First-principles data

Compound	Space group	Case	Theory	Remark	a_iso(²⁷Al) [MHz]	²⁷Al anisotropic hyperfine constant b (A∥ = a + 2b) [MHz]
wurtzite aluminium nitride	#186	defect pair of an aluminum vacancy and a germanium atom occupying an aluminum lattice site, charge 0, spin 1, about C1 symmetry, nucleus: Al with 4 N at 1.87 to 1.89 Å, 1.87 Å from the atom with the most spin, the higher in isotropic coupling's size of 2 such	r²SCAN on HSE06 geometries	the isotropic part lacks core polarization	-14.5	0.41
α-aluminum(III) oxide	#167	defect pair of a silicon atom occupying an aluminum lattice site and a carbon atom occupying an oxygen lattice site, charge 0, spin 1/2, about C1 symmetry, nucleus: Al with 5 O at 1.87 to 2.05 Å and 1 C at 2.04 Å, 2.04 Å from the atom with the most spin	HSE06	the isotropic part lacks core polarization	66.4	7.33